Ir (001) on top of Bi2O3 (−101) (bismite type) by r2SCAN+rVV10 -> spacing 2.05 Å
In0.1875Al0.3125Ga0.5N/GaN on GaN(10−10) by HSE06 with spin–orbit coupling -> electron barrier from the first layer into the second 0.156 eV, computed first layer's gap 3.178 eV, computed second layer's gap 3.222 eV